- reaction Ru(Me-amd)2(CO)2* → Ru(CH3NC(CH3)NCH2)(Me-amd)(CO)2* + H* on Ru(0001), Me-amd: N,N'-dimethylacetamidinate: r2SCAN+rVV10//rev-vdW-DF2 (remark: the same calculation in rev-vdW-DF2 missed its lab check) forward barrier E_a,fwd, referenced to the adsorbed reactant 0.66 eV, energy of the activated complex relative to the reactant in the gas phase -3.65 eV
- cyclo[C(CH₂CH₃)(SiCl)CHCHCHCH]_ads → cyclo[C(CH₂CH₃)(Si)CHCHCHCH]_ads + Cl_ads at the Ni/Si-terminated NiSi(111) surface: RPBE//rev-vdW-DF2 (remark: the surface itself rearranges; the barrier may be too low, as DFT didn't follow the whole path) forward barrier E_a,fwd, referenced to the adsorbed reactant 0.66 eV
- the reaction Ti(N(CH3)2)2* → Ti(N(CH3)2)* + N(CH3)2* on Si/Ti-terminated Ti5Si3(0001): r2SCAN+rVV10//rev-vdW-DF2 (remark: the same calculation in rev-vdW-DF2 missed its lab check; run without spin, with rev-vdW-DF2's change with spin added; the program warned about an electronic state) forward barrier E_a,fwd, referenced to the adsorbed reactant 0.70 eV
- decomposition of adsorbed Mo(HF)(NH)F₂ to adsorbed Mo(NH)F₂ and HF over the Mo/N-terminated (001) surface of β-Mo₂N: r2SCAN+rVV10//rev-vdW-DF2 (remark: the same calculation in rev-vdW-DF2 missed its lab check) forward barrier E_a,fwd, referenced to the adsorbed reactant 0.56 eV